Task: estimate the r2SCAN+rVV10 result for Pd_{W} in 2H-tungsten diselenide (remark: this charge state isn't settled).
Answer: shortest Pd–Se bond length, q = +1 2.43 Å and Pd dopant offset from the lattice site at q = +1 0.53 Å